First-principles data

We ran PBEsol on SnGe15 (P3m1) and found that its lattice constant a is 4.052 Å, its lattice constant c is 26.60 Å, its density is 5.305 g/cm³ and its mean distance to the nearest neighbour is 2.469 Å.
We ran rigid-ion Morse (force field) on the magnesium titanium oxide MgTiO$_3$ (R-3) (constrained to the MgSiO$_3$ lattice) and found that its shear modulus (Hill average) is 117.1 GPa, its Young's modulus (Hill average) is 311.6 GPa, its elastic constant C11 is 495.1 GPa, its elastic constant C12 is 254.8 GPa, its elastic constant C13 is 209.2 GPa and its elastic constant C33 is 443.1 GPa.
We ran PBE+U on CaCo2B2O7 (R3c) and found that its net moment is 0.17 μB per atom.
When ordered In$_{0.5}$Ga$_{0.5}$P$_{0.75}$Sb$_{0.25}$ (Cm) is calculated with PBEsol, the energy of formation is -0.19 eV per atom.
When ordered W$_{0.25}$Mo$_{0.75}$S$_2$ (Pmm2) ((010) in-plane biaxial strain of +3%, no out-of-plane cell relaxation) is calculated with r²SCAN+rVV10, the hole mass (harmonic mean over directions) is 0.656 m_e, the energy relative to the unstrained cell is 27.88 meV/atom and the mean in-plane stress, positive in tension is 7.967 GPa.
We ran HSE06@PBE on Ga5AlN6 (P3m1) and found that its calculated smallest direct gap is 3.208 eV.
When awaruite (Ni$_3$Fe) ((001) in-plane biaxial strain of +2%, no out-of-plane cell relaxation) is calculated with MACE-MPA-0 (machine-learned potential), the energy relative to the unstrained cell is 12.11 meV/atom and the mean in-plane stress, positive in tension is 8.226 GPa.
We ran PW91 on NiFe (C2/m) and found that its density of states within about 0.2 eV of the Fermi level is 0.956 states/eV per atom, its mean Fermi velocity is 2.645 10⁵ m/s, its spin polarisation near the Fermi level is -63.85 % and its largest spin moment on one atom is 2.559 μB. Experimentally, Fe0.5Ni0.5 (alloy, Fm-3m) has an ordered moment of 2.54 μB (single crystal, for Fe, 300 K, disordered, neutron scattering).